Computed values

- U2RuC2 (I4/mmm): r2SCAN meta-GGA bulk modulus 182 GPa